Computed values

PBEsol run on α-cristobalite SiO2(101) with 4.9 single silanols per nm², band of the O-H stretch of weakly hydrogen-bonded OH bonded to Si (the higher in wavenumber of 2 such; 2 modes per cell) at the reacting site before the step O-H* + Hf(NEtMe)4 → O-Hf(NEtMe)3* + HNEtMe, 1.6 nm² cell (remark: not checked against measurements) finished: integrated IR absorption intensity per cell, polarised along the surface normal = 3.4 km/mol
rev-vdW-DF2 run on β-Si₃N₄(0001) with 6.0 NH₂/nm² and 6.0 NH/nm², band of the scissor of CH2 bonded to C and N (mixed with the antisymmetric deformation of CH3 bonded to N; antisymmetric deformation of CH3 bonded to C; one mode per cell) at the reacting site after the step N-Hf(NH2)(NEtMe)2* + NH3 → N-Hf(NH2)2(NEtMe)* + HNEtMe (earlier: Hf(NEtMe)4 binds at N-H and loses NEtMe as HNEtMe, then NH3 replaces the grafted group's NEtMe with NH2, releasing HNEtMe), simulation cell of 1.5 nm² (remark: not checked against measurements; the product may have lower forms) finished: integrated IR absorption intensity per cell, polarised along the surface normal = 0.0 km/mol
r²SCAN+rVV10 run on Si(100)-(2×1), with one H on each dimer atom, band of the N-C stretch of CH2 bonded to C and N (mixed with the C-C stretch of CH3 bonded to C; the lower in wavenumber of 2 such; one mode per cell) at the reacting site after the step Si-H* + Hf(NEt2)4 → Si-Hf(NEt2)3* + HNEt2, 1.2 nm² cell (remark: not checked against measurements; the product may have lower forms) finished: integrated IR absorption intensity per cell, polarised along the surface normal = 0.1 km/mol
PBEsol run on adsorbate-free Mo(110), band of the antisymmetric deformation of CH3 bonded to three Mo (mixed with the umbrella of CH3 bonded to three Mo; the lower in wavenumber of 2 such; one mode per cell) at the reacting site after the step Pt(MeCp)Me3 → Pt(MeCp)Me2* + Me*, simulation cell of 1.1 nm² (remark: not checked against measurements; other bonds also changed, which the equation doesn't show; the product may have lower forms) finished: integrated IR absorption intensity per cell, polarised along the surface normal = 0.0 km/mol